Simulation summary

PBEsol gives PdCoFe2 [No. 123] (-3.6% biaxial strain in the (001) plane) a magnetization M of 1.9 μB/atom.
PBEsol predicts that Zr2SrBaO6 [No. 123] (+2% biaxial strain in the (001) plane) has a cell volume per atom of 15 Å3/atom.